Simulation summary

CuGaTeS in Cc, #9 | PBEsol with ACBN0's U's | mean U of the most electronegative anion's p shell by ACBN0: 1.0 eV